NiCu9 [P-6m2, No. 187], -1% axial strain in the [11-20] direction by EAM (force field) => energy relative to the unstrained cell 0.528 meV/atom, uniaxial stress, positive in tension -1.468 GPa
InGaS3 [R3c, No. 161], ε_biax = -1.5% in the (0001) plane by r2SCAN => energy relative to the unstrained cell 5.410 meV/atom, mean in-plane stress, positive in tension -2.916 GPa
AgCuCl2 [P3m1, No. 156], under biaxial strain of +3.6% in the (0001) plane, other dimensions fixed by LDA => energy relative to the unstrained cell 14.28 meV/atom, mean in-plane stress, positive in tension 3.124 GPa
IrAl5Cu [P-6m2, No. 187], under biaxial strain of +4.5% in the (0001) plane, other dimensions fixed by PET-OMAD-S (machine-learned potential) => energy relative to the unstrained cell 35.62 meV/atom, mean in-plane stress, positive in tension 7.546 GPa
Cr2O3 [R-3c, No. 167], ε_biax = +0.5% in the (11-20) plane by rigid-ion Morse (force field) => energy relative to the unstrained cell 0.606 meV/atom, mean in-plane stress, positive in tension 1.956 GPa
MgZnO2 [P3m1], +2% biaxial strain in the (0001) plane, other dimensions held by LAK => energy relative to the unstrained cell 8.576 meV/atom, mean in-plane stress, positive in tension 5.742 GPa
W2MoS4Se2, isolated sheet, biaxial strain ε_∥ = +1% by PET-MAD-S 1.6+D3(BJ) (machine-learned potential) => energy relative to the unstrained cell 3.199 meV/atom, mean in-plane stress, positive in tension 1.692 N/m
K3NbO8 [I-42m, No. 121], ε_biax = +1.2% in the (100) plane by MACE-MPA-0 (machine-learned potential) => energy relative to the unstrained cell 0.819 meV/atom, mean in-plane stress, positive in tension 0.657 GPa
Pb4S3Se [R-3m, No. 166], -2.4% axial strain in the [0001] direction by PBE => energy relative to the unstrained cell 2.537 meV/atom, uniaxial stress, positive in tension -1.187 GPa
K2ClBr [R-3m, No. 166], ε_biax = +0.8% in the (0001) plane by PBE => energy relative to the unstrained cell 0.280 meV/atom, mean in-plane stress, positive in tension 0.181 GPa
ilmenite-type MnGeO3 [R-3], -2.4% uniaxial strain along [0001] by rigid-ion Morse (force field) => energy relative to the unstrained cell 4.514 meV/atom, uniaxial stress, positive in tension -5.745 GPa
Au4AgIn2Sn [Pmm2, No. 25], -2.25% axial strain in the [100] direction by PET-OMAD-S (machine-learned potential) => energy relative to the unstrained cell 0.845 meV/atom, uniaxial stress, positive in tension -0.618 GPa
InGa2AlP4 [Cm, No. 8], ε_biax = +2% in the (010) plane by GFN1-xTB (tight binding) => energy relative to the unstrained cell 7.697 meV/atom, mean in-plane stress, positive in tension 2.652 GPa
Mg2CdZnO4 [P4/mmm, No. 123], -1% axial strain in the [110] direction by PET-OMat-S (machine-learned potential) => energy relative to the unstrained cell 0.731 meV/atom, uniaxial stress, positive in tension -2.075 GPa
PtHg2 [P4/mmm, No. 123], +3% strain along the [110] axis, no transverse cell relaxation by vdW-DF2 (remark: doubtful) => energy relative to the unstrained cell 6.489 meV/atom
HfGeO4 [I41/a, No. 88], +2.25% [100]/[001] shear strain by r2SCAN => energy relative to the unstrained cell 1.394 meV/atom, shear stress 1.892 GPa
ZrNb5N6 [R32, No. 155], ε_biax = +4.5% in the (10-10) plane by PBEsol => energy relative to the unstrained cell 81.16 meV/atom, mean in-plane stress, positive in tension 25.59 GPa
MnCoSeTe [P3m1, No. 156], +1.5% axial strain in the [0001] direction by PET-OMat-S (machine-learned potential) => energy relative to the unstrained cell 0.719 meV/atom, uniaxial stress, positive in tension 0.840 GPa
CoNi3Si2 [P21/m], +3.6% biaxial strain in the (001) plane by PBEsol (remark: doubtful) => energy relative to the unstrained cell 26.29 meV/atom
NiAs-type MoN, ε_biax = +2.25% in the (0001) plane by SevenNet-0 (machine-learned potential) => energy relative to the unstrained cell 17.70 meV/atom, mean in-plane stress, positive in tension 11.96 GPa
Y2Ga2AlInN6 [P1], +0.8% biaxial strain in the (001) plane by PET-MAD-S 1.6+D3(BJ) (machine-learned potential) => energy relative to the unstrained cell 1.555 meV/atom, mean in-plane stress, positive in tension 2.220 GPa
ilmenite-type KSbO3, +2.25% [0001]/[11-20] shear strain by PBE => energy relative to the unstrained cell 0.540 meV/atom, shear stress 0.472 GPa
NiAl [R-3m], +1.5% biaxial strain in the (0001) plane by MEAM (force field) => energy relative to the unstrained cell 1.763 meV/atom, mean in-plane stress, positive in tension 1.440 GPa
PbSnSTe [Pmm2, No. 25], ε_biax = -1% in the (001) plane by LDA => energy relative to the unstrained cell 1.800 meV/atom, mean in-plane stress, positive in tension -0.994 GPa